YWFe6Co5 [Imm2]
functional: r²SCAN
μ_Y: -0.23 μB
μ_W: -0.30 μB

Ta16Cu9O48 [#69]
functional: r²SCAN
minimum Ta–O interatomic distance: 1.92 Å
minimum Cu–O interatomic distance: 1.98 Å